## Rh₄YGe₆ in I4̄2m
r²SCAN results
shear modulus: 63.5 GPa
Young's modulus (Y): 166 GPa
ν: 0.31
mass density: 8.10 g/cm³
bulk modulus (K): 147 GPa
universal anisotropy: 0.57

## Ga₂RuMg₃ in Immm
r²SCAN results
real part of the relative permittivity at 633 nm: -1.9
imaginary part of the dielectric constant at a wavelength of 633 nm: 18

## MgTi2NiPt2Zn2 in P-4m2
r²SCAN results
net magnetization: 0.00 Bohr magnetons per atom

## RbKSrH4 in I4mm
r2SCAN+rVV10 results
me* (∥ ab): 0.65 m_0
electron effective mass me* along the c direction: 8.5 m_0

## Sr5Cu2Zn in I4/mcm
r²SCAN results
net magnetization: 0.03 Bohr magnetons per atom

## La2Zn3In2 in C2/m
r²SCAN results
electric field gradient (EFG) Vzz at lanthanum nuclei: 3.82 ×10²¹ V/m²
EFG asymmetry (La): 0.68
modulus of the lanthanum nuclear quadrupole coupling e²Qq/h: 19.0 MHz
highest NQR transition frequency for La: 3.88 MHz
electric field gradient (EFG) Vzz at indium nuclei: -14.6 ×10²¹ V/m²
EFG asymmetry (In): 0.52

## Al₂Ga₃Y₃O₁₂ garnet
r2SCAN + spin-orbit coupling results
energy separation of the spin-split valence bands: 0.00 meV
linear-in-k valence-band spin-splitting parameter: 0.00 eV Å
conduction-band spin splitting Δc: 0.00 meV
conduction-band spin-splitting constant α: 0.00 eV Å

## Ti₃HfAs₂P₂ in P3m1
r²SCAN results
ΔEf: -1.26 eV atom⁻¹

## Zn₁₆MgSc₂ in R3m
r²SCAN results
perceptual lightness L*: 82
color coordinate a*: 0.00
color parameter b*: -4
chroma C*: 4

## Tutton salt Tl₂Ni(SO₄)₂·6H₂O
r2SCAN+U results
electric field gradient (EFG) Vzz at thallium nuclei: -3.85 ×10²¹ V/m²
EFG asymmetry (Tl): 0.52
electric field gradient (EFG) Vzz at nickel nuclei: -2.49 ×10²¹ V/m²
EFG asymmetry (Ni): 0.56
modulus of the nickel nuclear quadrupole coupling e²Qq/h: 9.76 MHz
highest NQR transition frequency for Ni: 5.13 MHz

## Au₃Ni₂Ti₃ in P6̄2m
r²SCAN results
shear modulus: 61.3 GPa
Young's modulus (Y): 164 GPa
ν: 0.34
mass density: 11.6 g/cm³
bulk modulus (K): 164 GPa
universal anisotropy: 0.12

## Au₆AgCu₅ in Immm
r²SCAN results
C11: 187 GPa
C12: 147 GPa
C13: 122 GPa
C22: 162 GPa
C23: 144 GPa
C33: 187 GPa

## Al₈Cu₄Tb in I4/mmm
r²SCAN results
incompressibility: 114 GPa

## PdCu₂CsCl₈ in C2/m
r2SCAN+rVV10 results
minimum Cu–Cl interatomic distance: 2.15 Å
minimum Pd–Cl interatomic distance: 2.37 Å
minimum Cs–Cl interatomic distance: 3.45 Å

## Na6FeBr2Cl6 in Fm-3m
r2SCAN+U+rVV10 results
ΔEf: -1.82 eV atom⁻¹

## AuMg₂Sr in Cmcm
r²SCAN results
minimum Mg–Au interatomic distance: 2.83 Å
minimum Sr–Au interatomic distance: 3.21 Å

## GaY₅S₄ in I4/m
r²SCAN results
unscreened Drude plasma energy: 3.85 eV
minimum unscreened plasma energy over polarizations: 3.60 eV
lowest plasmon energy: 17.11 eV
quasi-static Q_LSPR (−ε1/ε2) at 633 nm: 0.06
percentage of solar radiation absorbed by an opaque slab: 54 %
daylight transmission at 10 nm thickness: 48 %

## La2Ni4CuB4 in C2/m
r²SCAN results
average partial charge on lanthanum by Bader partitioning: 1.48 e
average partial charge on nickel by Bader partitioning: -0.18 e
average partial charge on copper by Bader partitioning: -0.26 e
average partial charge on boron by Bader partitioning: -0.50 e

## TaFrF₆ in R3̄
r2SCAN shifted to the HSE06 gap + spin-orbit coupling results
energy at which direct absorption first reaches 1 per micrometre: 8.17 eV
calculated energy difference ΔE (absorption onset minus band gap): 0.08 eV
energy at which direct absorption first reaches 10 per micrometre: 8.21 eV
direct absorption coefficient at 589 nm: 0.00 per μm
ideal PCE at 0.5 μm absorber thickness (direct transitions only): 0.0 %

## Pt₄MoNb in Pmmm
r²SCAN results
shear modulus: 132 GPa
Young's modulus (Y): 343 GPa
ν: 0.30
mass density: 17.3 g/cm³
bulk modulus (K): 279 GPa
universal anisotropy: 0.54

## IrBa₂N₂ in I4/mmm
r²SCAN results
average partial charge on barium by Bader partitioning: 1.36 e
average partial charge on iridium by Bader partitioning: 0.06 e
average partial charge on nitrogen by Bader partitioning: -1.39 e

## Co₅Fe₃ in Im3̄m
r²SCAN results
shear modulus: 112 GPa
Young's modulus (Y): 284 GPa
ν: 0.27
mass density: 8.49 g/cm³
bulk modulus (K): 202 GPa
universal anisotropy: 0.70

## Tl₅CsBr₆ in C2/m
r2SCAN+rVV10 results
centre of gravity of the occupied Br 4p states with respect to the top of the valence band: -1.75 eV

## PtLaSi₃ in I4mm
r²SCAN results
reflectivity at 450 nm: 53 %
reflectivity at 550 nm: 53 %
reflectivity at 633 nm: 52 %
reflectivity at 650 nm: 52 %